Calculated properties

| Crystal | System | Method | Remark | Result |
|---|---|---|---|---|
| α-cristobalite SiO2(101) with a single-silanol density of 4.9 × 10^14 cm⁻² | etch step (*NH)2(*O)SiF + H2O(g) → (*NH)(*O)SiF(OH) + *NH2 (H2O breaking the Si-N back bond; NH in place of two of the site's O neighbours), 1.63 nm² cell | transition-state theory on r²SCAN+rVV10 | this method missed its lab check on barriers | lg(r/s⁻¹) per free surface site at 25 °C, starting from the gas at a pressure of 1 Torr -10.5; lg(r/s⁻¹) per free surface site at 250 °C, starting from the gas at a pressure of 1 Torr -5.3; lg(r/s⁻¹) per free surface site at 600 °C, starting from the gas at a pressure of 1 Torr -2.4; log10 of the first-order rate constant in s⁻¹ for reaction of the adsorbed reactant at 25 °C -9.9; log10 of the first-order rate constant in s⁻¹ for reaction of the adsorbed reactant at 250 °C -0.5; log10 of the first-order rate constant in s⁻¹ for reaction of the adsorbed reactant at 600 °C 4.5 |
| otherwise Cl-covered Si(001)-2×1 | reaction AsH3(g) → AsH2* + H* (dissociative adsorption) at the two atoms of one dimer (bare Si and bare Si), 2.36 nm² cell | transition-state theory on HSE06-D3(BJ)//r²SCAN+rVV10 with a ωB97M-V cluster correction | r2SCAN+rVV10 missed its lab check on barriers | log rate (base 10, s⁻¹ per free site) with the gas at 1 Torr as the initial state, at 600 °C 4.5; log rate (base 10, s⁻¹ per free site) with the gas at 1 Torr as the initial state, at 800 °C 4.2; log rate (base 10, s⁻¹ per free site) with the gas at 1 Torr as the initial state, at 1000 °C 4.0; log₁₀ of the first-order rate constant for reaction from the adsorbed state, in s⁻¹, at 400 °C 7.0; log₁₀ of the first-order rate constant for reaction from the adsorbed state, in s⁻¹, at 600 °C 8.3; log₁₀ of the first-order rate constant for reaction from the adsorbed state, in s⁻¹, at 800 °C 9.1 |